First-principles data

With GGA-PBEsol, we obtain for the (110) surface of Pt1 Sc2 Sn1 [No. 123] (9.3 Å thick film) a work function of 3.76 eV.
With GGA-PBEsol, we obtain for Cu1 Rh5 Y6 [No. 65] (remark: without LO-TO splitting) a highest zone-center phonon of 208 cm⁻¹.
Calculations on Ga1 N2 Sc1 [No. 156] with r²SCAN yield a lattice constant a of 3.372 Å and a lattice constant c of 5.268 Å.
Calculations on Cu2 Mg3 Pd1 Y3 [No. 189] with SevenNet-0 (machine-learned potential) yield an elastic constant C44 of 19.20 GPa, a Poisson's ratio (Hill average) of 0.410, a longitudinal speed of sound in a polycrystal of 3.919 km/s, a transverse speed of sound in a polycrystal of 1.528 km/s and an elastic Debye temperature of 185.3 K.
Calculations on Zr3Hf3GeSi2 [P-62m] with PET-MAD-S 1.6 (machine-learned potential) yield an elastic constant C44 of 81.22 GPa, a highest zone-centre vibration of the computed cell of 316.2 cm⁻¹, a Poisson's ratio (Hill average) of 0.266, a longitudinal speed of sound in a polycrystal of 4.862 km/s, a transverse speed of sound in a polycrystal of 2.744 km/s and an elastic Debye temperature of 337.2 K.
Calculations on the (001) surface of Re1 Se1 Te1 [No. 216] (15.3 Å thick film) with HSE yield a computed band gap of 0.00 eV.
Calculations on the (110) surface of Co2 Fe2 Ni1 [No. 107] (5.2 Å thick film) with PET-OMat-S (machine-learned potential) yield a surface energy of 2.46 J/m².
Calculations on neutral interstitial I (I_i) in Al1 I1 O6 Ra1 [No. 149] (27-atom supercell) with r²SCAN (remark: doubtful: the cell's symmetry or starting geometry may have kept it from a lower structure) yield a computed widest gap near the Fermi level of 2.089 eV and a computed gap between filled and empty levels of 0.952 eV.